Simulation summary

Zr6RuPb2 (P-62m, No. 189)
functional: isotropic Eliashberg theory in PBEsol
superconducting temperature by isotropic Eliashberg theory: 6.1 K

strontium metaniobate (C2/m, No. 12)
functional: r2SCAN
density: 4.63 g/cm³
energy above competing phases: 23 meV/atom
cohesive energy: 6.63 eV/atom
experiment: SrNb2O6 (monoclinic, P21/c): density 5.11 g/cm³ (298 K)

KNa2Au3Bi2 (R-3m, No. 166)
functional: r2SCAN+rVV10
formation energy: -0.36 eV/atom

K3Tl3As2 (R32, No. 155)
functional: r2SCAN+rVV10
formation energy: -0.25 eV/atom

LiNiF4 (Cmmm, No. 65)
functional: r2SCAN
formation energy: -2.39 eV/atom

NaInBi2 (P4/mmm, No. 123)
functional: r2SCAN+rVV10
magnetic moment: 0.00 μB/atom

LiAs3O4Cl2 (P1)
functional: r2SCAN+rVV10
formation energy: -1.38 eV/atom

sodium borofluoride (P6222, No. 180)
functional: r2SCAN+rVV10
static dielectric constant: 3.6

dysprosium oxide chloride (P4/nmm, No. 129)
functional: r2SCAN+rVV10
density: 7.20 g/cm³
energy above competing phases: -122 meV/atom

RbLi2FeF6 (R-3)
functional: r2SCAN+U
computed band gap: 4.16 eV

Zn2AlPS2 (R3m, No. 160)
functional: PBE
volume: 20.4 Å³/atom

KNaH2 (R-3m, No. 166)
functional: rev-vdW-DF2
magnetic moment: 0.00 μB/atom